Computed values

We ran r2SCAN+rVV10 on the reaction Ru(C5H5)(CO)2* + H2 → RuH(CO)2* + CpH on amorphous WO3 with 4.1 OH per nm² (a model of tungsten's native oxide), carrying the product of O-H* + RuCpEt(CO)2 → O-Ru(C5H5)(CO)2* + C2H6 (1.46 nm² cell) (remark: not checked against measurements; one patch of a glass that a learned potential made; other bonds change too; the precursor's own reaction is doubtful) and found that its reaction energy from the separated reactants to the adsorbed products is 1.00 eV and its product desorption energy is 0.13 eV.